| Formula | Space group | Case | Method | Remark | Result |
|---|---|---|---|---|---|
| regular-density glassy SiO$_{2}$ (structure created by bond switching) | - | reaction Si-O + HF → Si-F + H-O of one molecule with one Si-O bond, single typical site: bond length 1.61 Å, Si under attack with 4 O neighbors, departing O with 2 Si neighbors and a bond angle of 141° | r²SCAN on r²SCAN+rVV10 geometries | not checked against measurements; the glass is a bond-switching model | insertion energy of the intact molecule from the gas phase to a site beside the bond in the empty glass -0.20 eV |
| gaseous AlC8ClH19N in the saturated vapor over solid Al2(NEt2)2(tBu)2Cl2 | - | molecular crystal, SG P$\bar{1}$, 1 f.u./primitive cell, hypothetical structure modeled on the Ga analog | r²SCAN-D4//rev-vdW-DF2 | the same calculation in rev-vdW-DF2 missed its lab check on differences between like compounds; melting and decomposition are ignored; this method overstates metal-organics' vapor pressures, on average over tenfold | molar fraction at a saturation vapour pressure of 1 Torr 1e-07 |
| SnO$_{2}$ (tetragonal, P42/mnm) with 2.08% Nb occupancy of the Sn site (5.7×10²⁰ cm⁻³) | - | regularly spaced neutral dopants, constrained to the pristine r2SCAN cell, no SO coupling | TASK on r²SCAN geometries | not checked against measurements; dopant states pin the Fermi level, so the carrier count is an estimate | mean energy of the third-lowest Nb d level in the conduction band (above the valence band edge) 4.24 eV; bottom of the third-lowest Nb d level in the conduction band (above the valence band edge) 4.07 eV; top of the third-lowest Nb d level in the conduction band (above the valence band edge) 4.34 eV; filling of the third-lowest Nb d level in the conduction band 0.0 %; share on Nb of the third-lowest Nb d level in the conduction band 70 % |
| reaction Zr(N(CH3)2)2* → Zr(CH3NCH2)(N(CH3)2)* + H* on Si-terminated ZrSi2(021) (axes c < a < b) | - | - | rev-vdW-DF2 | this method missed its lab check; the barrier may be too low, as DFT didn't follow the whole path | forward activation barrier from the adsorbed reactant 1.00 eV |
| substitutional Pd on the Ti site in amorphous TiN | - | averaged over the different sites | r²SCAN | a learned potential made the glass | net atomic charge of Pd from Bader analysis -0.01 e; Bader region volume of the Pd atom 17.6 Å3; magnetic moment on Pd 0.0 μ_B; nearest-neighbour distance from Pd 2.08 Å |
| monoclinic HfO2 | P21/c | N on O's site next to interstitial H, charge 0, at a 3-fold site of O, C1 symmetry, local vibrational mode: the 2nd highest of 2, a bend or wag of H across its bond to N | r²SCAN | - | change in harmonic vibrational frequency on ¹⁵N labelling of the ¹⁴N atom of the defect -4.4 cm^-1 |
| L21 AgAuZn$_{2}$ | - | - | RPBE + Boltzmann transport with electron-phonon scattering | the same calculation in r2SCAN missed its lab check | phonon-limited electrical resistivity at 295 K 8.52 micro-ohm cm; electron mean free path λ at 295 K, from the ρλ product and the phonon-limited resistivity 10.4 nm |
| clean a-InGaZnO$_{4}$ slab | - | surface O atom (bonded to Ga, and to C of the adsorbate; 0.2 Å above the adsorbate-free surface's top heavy atom) beside intact adsorbed CO, surface coverage 0.86 nm⁻² | r²SCAN+rVV10 | one small patch, and a learned potential made the glass; a bond of the surface opens | length of the O–Ga bond 1.83 Å; oxygen–carbon bond distance to the adsorbate 1.34 Å |
| iron disilicide | P4/mmm | randomly distributed substitutional Fe on Si sites, 6.2 per 100 lattice sites, i.e. 9% of the Si sublattice, ferromagnetic initialization | LDA on PBEsol geometries | - | average local moment magnitude 0.11 μ_B; maximum absolute atomic magnetic moment 1.90 μ_B |
| SiH on Cu(111) | - | - | r²SCAN+rVV10//rev-vdW-DF2 | the same calculation in rev-vdW-DF2 missed its lab check | formation energy w.r.t. SiH$_{4}$(g) + H$_{2}$(g) -0.20 eV |
| isolated slab with 6 metal-atom layers built from bulk ferroelectric Pca21 HfO$_{2}$ in the (001) orientation | - | polar axis [001], 1×2 slab with 2 OH⁻ added to the positively poled face and 2 H⁺ to the negatively poled face, 1 Hf replaced by Be and 1 O removed per 52 Å² cell, Be in the outermost cation layer of the positively poled face | r²SCAN+rVV10 | not checked against measurements; includes a lasting rearrangement of the host; sensitive to the arrangement of H; the k-mesh can miss a band edge | ionization energy I at the face with positive polarization charge 6.86 eV; ionization potential of the negatively polarized surface 5.56 eV; electron affinity (EA) on the face with positive polarisation charge 2.94 eV; EA of the negatively polarized surface 1.64 eV; calculated E$_{gap}$ (counting any surface states) 3.9 eV |
| gas-phase dissociative electron attachment e⁻ + MoMe6 → MoMe5⁻ + CH3 | - | - | PBE0-D3(BJ)//ωB97X-D3(BJ) | not checked against measurements | 0 K thermochemical threshold energy -0.23 eV |
| a (100) superlattice of anatase TiO2 and HfO2 | - | 1 and 1 cation planes in turn, stress-free, space group P21/m | GGA-PBEsol | not checked against measurements | lowest Γ-point optical phonon frequency (24-atom cell, no LO-TO splitting) 45 cm^-1; highest zone-centre optical phonon frequency in the 24-atom cell without LO-TO splitting 838 cm^-1 |
| reaction Ti(CH3)2(Cp)* → Ti(CH3)(Cp)* + CH3* on N/Ti-terminated TiN(100) | - | - | optB88-vdW//rev-vdW-DF2 | this method puts whole depositions too far uphill | energy of reaction with all species adsorbed separately 0.59 eV |
| gas-phase reaction ZrEt(NMe2)3 → ZrH(NMe2)3 + C2H4 | - | - | CCSD(T)//PBE0-D3(BJ) | not checked against measurements | reaction enthalpy at 298 K 110.4 kJ mol⁻¹ |
| cubic yttrium sesquioxide | - | defect pair of F incorporated on the O sublattice and a H interstitial, minimum-energy configuration at every charge state | HSE06 | the supercell may bias an open shell's anisotropy; not checked against measurements | hydrostatic strain-induced shift in formation energy for charge state q = -1 at ΔV/V = -1.5%, with E$_{F}$ at the valence band maximum 87 meV; hydrostatic strain-induced shift in formation energy for charge state q = -1 at ΔV/V = +1.5%, with E$_{F}$ at the valence band maximum -87 meV; ΔE$_{f}$ at -2% biaxial strain in the (001) plane, lowest-energy defect orientation, q = -1, E$_{F}$ = E$_{VBM}$ 82 meV; ΔE$_{f}$ at +2% biaxial strain in the (001) plane, lowest-energy defect orientation, q = -1, E$_{F}$ = E$_{VBM}$ -178 meV; formation energy at -1% strain under [110] uniaxial stress relative to the unstrained crystal, charge state -1, energetically most favourable orientation, Fermi level at the valence band maximum -9 meV; formation energy at +1% strain under [110] uniaxial stress relative to the unstrained crystal, charge state -1, energetically most favourable orientation, Fermi level at the valence band maximum -47 meV |